Simulation summary

r²SCAN+rVV10 run on NaMoAs [P21/m] finished: atomic volume = 21 A^3/atom
r²SCAN run on Sc2SnO5 [Pnnm] finished: atomic volume = 16 A^3/atom